Calculated properties

DFT-r2SCAN gives a single N-for-O substitution in an amorphous oxide with cation composition In:Ga:Zn = 4:2:3 (charge 0, with N bonded to Ga at 1.90 Å, Ga at 1.91 Å, In at 2.23 Å, In at 2.40 Å) (remark: a learned potential made the glass) a Bader charge on that N atom of -1.32 e.